Simulation summary

PBE+U run on Cr3SbO7 in R3m finished: highest spin magnetic moment among all atomic sites = 2.970 μB
PBE+U run on Li4V3Co3O12 in F222 finished: highest spin magnetic moment among all atomic sites = 2.600 μB